Calculated properties

When the (11-20) surface of In2CuAu3Sn3 (P3m1) (6.9 Å film) is calculated with DFT (PBEsol), the calculated band gap is 0.00 eV.

We ran HSE06 hybrid DFT on tetragonal CrCuSrAs2 (I-4m2) and found that its calculated band gap is 0.00 eV.

We ran PBEsol+DMFT on the (100) surface of MnNiCu2 (I4/mmm) (3.5 Å film) and found that its calculated band gap is 0.00 eV.

When a (100)-oriented tetragonal PtCs2F4Cl2 surface (I4/mmm) (3.5 Å film) is calculated with HSE12, the calculated band gap is 4.42 eV.

We ran r²SCAN+rVV10 on orthorhombic Al4GaAsSb4 (Imm2) and found that its calculated band gap is 0.95 eV.

We ran r²SCAN+D3(BJ) on a freestanding sheet of rhombohedral Sb2S2Te (R-3m) (3 layers) and found that its calculated band gap is 1.01 eV.

We ran HSEsol+SOC on LaAsP (P21/c) and found that its calculated band gap is 0.27 eV.

When Au2SiTe4 (I-42m) is calculated with r²SCAN+SOC, the calculated band gap is 0.00 eV.

We ran HSE06 hybrid DFT on the (110) surface of TaPdZn2 (P4/mmm) (10.1 Å film) and found that its calculated band gap is 0.00 eV.

When trigonal Cu3NiCo2 (P3m1) is calculated with vdW-DF-cx, the calculated band gap is 0.00 eV.

When Ga8N2As3PSb2 (C2) is calculated with HSEsol, the calculated band gap is 1.11 eV.

We ran HLE17 on a freestanding sheet of trigonal RhPCl2 (P3m1) (1 layer) and found that its calculated band gap is 2.11 eV.

We ran TASK on a (100) film of PdAu2Sn6 (about 10 Å thick (on the ordered crystal's own axes), with Pb for the outermost Sn) and found that its calculated band gap is 0.00 eV.

When the (110) surface of Sr2MgSn (Fm-3m) (8.5 Å film) is calculated with r2SCAN meta-GGA, the calculated band gap is 0.00 eV.

We ran PBEsol+DMFT on orthorhombic CuSr2SO2 (Immm) and found that its calculated band gap is 0.00 eV.

We ran HSE06 hybrid DFT on a (11-20)-oriented trigonal Ta2BaO6 surface (P-31m) (10.7 Å film) and found that its calculated band gap is 5.68 eV. In the lab, bulk Ta2BaO6 (orthorhombic) shows a band gap of 4.1 eV.

We ran r²SCAN+rVV10 on orthorhombic Y2O (Fddd) and found that its calculated band gap is 0.00 eV.

We ran DFT (PBEsol) on a (100)-oriented orthorhombic Pd3Te2 surface (Cmcm) (5.8 Å film) and found that its calculated band gap is 0.00 eV.

When trigonal Zn2YbAs2 (P-3m1) is calculated with HSE06 hybrid DFT (remark: doubtful), the calculated band gap is 0.65 eV.

We ran r2SCAN meta-GGA on tetragonal Ga3FeSc4 (P4/mmm) and found that its calculated band gap is 0.00 eV.

When the (110) surface of Pd4Au3 (Immm) (11.4 Å film) is calculated with DFT (PBEsol), the calculated band gap is 0.00 eV.

When a thin film exposing the (010) face of SiS2 (about 12 Å thick, with Te for the outermost S) is calculated with HSE06 hybrid DFT, the calculated band gap is 2.65 eV.

We ran HSE06 hybrid DFT on tetragonal CoRh (P4mm) and found that its calculated band gap is 0.00 eV.

When orthorhombic PuBr3 (Cmcm) is calculated with rVV10 (remark: doubtful), the calculated band gap is 0.00 eV.